DFT results

Task: estimate the r²SCAN+rVV10 result for PuI$_{2}$Cl in #71.
Answer: energy of exfoliation 11.3 meV Å⁻², energy cost per atom of exfoliating a layer 69 meV atom⁻¹ and ionization potential (IP) of the isolated layer 5.98 eV

Task: estimate the r²SCAN+rVV10 result for ZrBr in R-3m.
Answer: energy of exfoliation 17.7 meV Å⁻², energy cost per atom of exfoliating a layer 47 meV atom⁻¹, monolayer work function 3.51 eV, layer thickness between outermost atomic planes 6.10 Å and lattice strain on going from bulk to free-standing monolayer 0.0 %